Computed values

| formula | space group | method | shear elastic modulus [GPa] | E-modulus [GPa] |
|---|---|---|---|---|
| monoclinic NbFe6Ga3Al2 | P2/m | DFT-r2SCAN | 56 | 146 |
| monoclinic LiAlV2O4 | P2/m | r2SCAN+U | 126 | 305 |